Computed values

| Crystal | Method | Remark | Density [g/cm³] |
|---|---|---|---|
| amorphous Mo60Si40 | r²SCAN | a learned potential made the glass | 7.78 |